With r2SCAN meta-GGA, we obtain for Ru3Ti2Sc (P4/mmm, tetragonal) a density of states at the Fermi energy of 0.31 per eV per atom. Calculations on AgNiC2O6 (C2/c, monoclinic) with r2SCAN+U yield an elastic stiffness constant C46 of 10.1 GPa.